Computed values

Compound  Case  Theory  Remark  Shortest bond length Zn-O [Å]  Longest bond length Zn-O [Å]  Bond length Zn-F [Å]  Bond length Zn-F (to the adsorbate) [Å]
fluorinated wurtzite ZnO(10-10), with 11.9 F per nm²  surface Zn atom (bonded to 2 O and F, and to F of the adsorbate; 2.6 Å below the adsorbate-free surface's top heavy atom) beside intact adsorbed MoF6, coverage 0.75 per nm²  r2SCAN+rVV10  the surface is metastable, as it has a lower form; partly dissociated, with a bond stretched by over 18%; at best metastable, as a reacted form is lower; a bond of the surface opens  1.93  1.94  1.94  2.03